According to HISS, a neutral Sn vacancy in Sr4Sn2Bi5 (P-1) (33-atom cell) has a density of states within about 0.4 eV of the Fermi energy of 0.370 states/eV per atom.
At the r²SCAN+SOC level, a substitutional Sn impurity at the Bi site (site 2 of 2) in Bi$_3$Se$_4$ (R-3m, no. 166) (1/12 substitution) (remark: doubtful: it includes the strain energy of another functional's geometry) shows a substitutional energy of -0.50 eV.
According to DFT-PBEsol, a neutral S self-interstitial in Zr$_4$AsN$_2$S (P-6m2, no. 187) (supercell of 32 atoms) has a density of states within about 0.4 eV of the Fermi energy of 0.380 states/eV per atom.
At the DFT (LDA) level, SbAs (Imm2) (remark: doubtful: it includes the strain energy of another functional's geometry) shows a ΔH$_{mix}$ from the Imma end members Sb and As of -14.02 meV atom⁻¹.
According to DFT (LDA), an AgGaSTe(010) slab (Cc, no. 9) (film 12.7 angstroms in thickness) has a CBM depth below vacuum of 4.40 eV.
According to SevenNet-0 (machine-learned potential), an YPdAuAg(100) slab (I-4m2, no. 119) (film 8.3 angstroms in thickness) has a surface energy σ of 0.88 J m-2.
At the PET-OMat-S (machine-learned potential) level, a substitutional Pb impurity at the Al site in MoPd$_6$Al (P4/mmm, no. 123) (1/4 substitution) shows a substitutional energy of 1.78 eV.
At the rev-vdW-DF2 level, the (11-20) surface of Rb2NaMnH6 (P-3m1) (11.9 Å film) shows a work function Φ of 2.24 eV.
According to DFT-r2SCAN, a L12 Ni$_3$Fe(311) slab (film 6.3 angstroms in thickness) has a density of states within about 0.2 eV of the Fermi energy of 0.710 states/eV per atom, a spin polarization around the Fermi energy of -59.39 % and a largest local spin magnetic moment μ$_{spin}$ of 3.296 μ_B.
At the optB88-vdW level, the (100) surface of KFeAgF6 (C2) (5.9 Å film) (remark: doubtful: it includes the strain energy of another functional's geometry) shows a surface energy σ of 0.48 J m-2.
According to DFT-HSE06, the (11-20) surface of Pt2AgCu4 (R3m) (6.7 Å film) has a calculated band gap of 0.00 eV.
According to DFT-r2SCAN, InSbTe$_2$ (R3m, no. 160) has a Hill-averaged shear modulus G$_H$ of 11.75 GPa, an isotropic Young's modulus in the Voigt–Reuss–Hill (VRH) scheme of 29.94 GPa, a C11 of 48.40 GPa, a C12 of 18.17 GPa and a C13 of 12.52 GPa.
At the DFT-r2SCAN level, a ScPt$_2$Si(110) slab (Cmcm, no. 63) (film 6.9 angstroms in thickness) shows a work function Φ of 5.08 eV.
According to DFT-PBEsol, HfZrSn (Pnma, no. 62) (remark: without LO-TO splitting) has a top zone-centre optical mode of 204 cm^-1.
According to PBEsol+DMFT, cubic Laves phase YCo2 (Fd-3m) has a largest long-lived d-shell local moment in the paramagnetic state of 0.345 μ_B and a largest instantaneous d-shell magnetic moment of 1.486 μ_B.
According to DFT-r2SCAN, TiIrRhGa (I-4m2, no. 119) has an a of 4.090 Å and a unit-cell edge length c of 6.777 Å.
According to DFT-r2SCAN, a (010)-cut slab of CuGeSiP$_3$ (about 8 Å thick, orientation given in the ordered crystal's axes, with antimony in place of the outermost phosphorus) has a work function Φ of 4.88 eV.
At the DFT-r2SCAN level, Ti$_4$SnTe$_8$ (I-4m2, no. 119) shows an a of 8.137 Å and a unit-cell edge length c of 11.51 Å.
At the DFT-PBEsol level, Ag$_2$Al$_2$SO$_3$ (C2, no. 5) shows a calculated band gap of 0.72 eV.
At the MACE-MPA-0 (machine-learned potential) level, a TiRuP(10-10) slab (P-62m, no. 189) (film 16.1 angstroms in thickness) shows a surface energy σ of 2.09 J m-2.
According to optPBE-vdW, the (010) surface of BaSr2RhO5 (Immm) (8.9 Å film) has a work function Φ of 4.18 eV.
According to OFR2, a neutral C interstitial defect in Ru$_5$Pt$_7$ (Cm, no. 8) (supercell of 36 atoms) has a density of states within about 0.4 eV of the Fermi energy of 1.024 states/eV per atom.
At the G0W0+BSE level, triclinic CaGe$_2$O$_5$ shows a R at 589 nm of 9.201 % and a real part of the complex refractive index at 589 nm of 1.871.
According to rVV10, a neutral Cu interstitial defect in NbWS$_2$Se$_2$ (Cm, no. 8) (supercell of 24 atoms) has a density of states within about 0.4 eV of the Fermi energy of 0.402 states/eV per atom.